DFT results

r2SCAN-D4//ωB97X-D3(BJ) predicts that the reactant complex of the gas-phase oxidative addition Rh(acac)(CO) + SiH2Cl2 → Rh(SiH2Cl)(acac)Cl(CO) (singlet; acac: acetylacetonate) (remark: not checked against measurements) has a H_rel (298 K, separated reactants as zero) of -85.1 kJ/mol.
PW6B95-D3(BJ)//ωB97X-D3(BJ) predicts that the post-abstraction complex for IrF6 + SiH3 → IrF5 + SiH3F (gas phase) (S = 1) (remark: not checked against measurements; strong spin-orbit coupling is left out) has a H_rel (298 K, separated reactants as zero) of -404.3 kJ/mol.